Calculated properties

Compound; Space group; Theory; Remark; Bulk over shear modulus; Longitudinal sound speed [km/s]; Transverse sound speed [km/s]; Mean sound speed [km/s]; Debye temperature [K]; Minimum lattice thermal conductivity [W/(m K)]
Zn3Ir; Pmmn; r2SCAN; metallic, and in good metals electrons carry most of the heat; 3.25; 4.30; 2.01; 2.26; 281; 0.81